DFT results

cubic Mn2Al3Si (manganese aluminum silicide) (Fd-3m, cubic) by r²SCAN => states at the Fermi level 0.30 per eV per atom
monoclinic CuAgAu intermetallic (P21/m, monoclinic) by r²SCAN => states at the Fermi level 0.27 per eV per atom
orthorhombic NbMoGe (niobium molybdenum germanide) (Pnma, orthorhombic) by r²SCAN => states at the Fermi level 0.67 per eV per atom
tetragonal Ti3Mn2Ga intermetallic (P4/mmm, tetragonal) by r²SCAN => states at the Fermi level 0.45 per eV per atom
tetragonal Sc2CuAl8 intermetallic (P4/mmm, tetragonal) by r²SCAN => states at the Fermi level 0.36 per eV per atom
tetragonal ORhSbY (P4/nmm, tetragonal) by r²SCAN => states at the Fermi level 0.44 per eV per atom
monoclinic Ca4Co2NiC5 (calcium cobalt nickel carbide) (C2/m, monoclinic) by r²SCAN => states at the Fermi level 0.33 per eV per atom
DyB2C2 (P4/mbm) by r²SCAN => states at the Fermi level 0.17 per eV per atom
cubic MnIrZnGa intermetallic (F-43m, cubic) by r²SCAN => states at the Fermi level 0.30 per eV per atom
tetragonal TaMn2Fe5 intermetallic (I4/mmm, tetragonal) by r²SCAN => states at the Fermi level 0.63 per eV per atom
KRhPaS3 (Cmcm) by r²SCAN => states at the Fermi level 0.16 per eV per atom
Sr7Sn3O2 (Cmmm) by r²SCAN => states at the Fermi level 0.35 per eV per atom
Pd5AuGe (P4/mmm) by r²SCAN => states at the Fermi level 0.36 per eV per atom
orthorhombic TaNb3Mo8 intermetallic (Immm, orthorhombic) by r²SCAN => states at the Fermi level 0.43 per eV per atom
orthorhombic Dy2Al3Ge4 (dysprosium aluminum germanide) (Cmce, orthorhombic) by r²SCAN => states at the Fermi level 0.23 per eV per atom
orthorhombic Ti5MoMn6 intermetallic (Immm, orthorhombic) by r²SCAN => states at the Fermi level 0.73 per eV per atom
tetragonal MgPd3Zn2 intermetallic (P4/mmm, tetragonal) by r²SCAN => states at the Fermi level 0.22 per eV per atom
trigonal TaW2 intermetallic (P-3m1, trigonal) by r²SCAN => states at the Fermi level 0.40 per eV per atom
orthorhombic Ba3Ag3In intermetallic (Cmcm, orthorhombic) by r²SCAN => states at the Fermi level 0.70 per eV per atom
monoclinic Br5Np2O2 (C2/m, monoclinic) by r2SCAN+U => states at the Fermi level 0.19 per eV per atom
tetragonal TiRu4Al3 intermetallic (I4/mmm, tetragonal) by r²SCAN => states at the Fermi level 0.80 per eV per atom
SrIr4In6 (I-42m) by r²SCAN => states at the Fermi level 0.64 per eV per atom
orthorhombic BaCa5Mg6 intermetallic (Cmmm, orthorhombic) by r²SCAN => states at the Fermi level 0.84 per eV per atom
orthorhombic Ca2Ag3Sn5 intermetallic (Cmc21, orthorhombic) by r²SCAN => states at the Fermi level 0.39 per eV per atom